Sc$_5$Y$_3$Sr$_4$O$_{16}$ [No. 6] was studied in AM05 (remark: doubtful: it includes the strain energy of another functional's geometry), where its mixing enthalpy with respect to Pnma SrY$_2$O$_4$ and Pnma SrSc$_2$O$_4$ equals 17.03 meV per atom.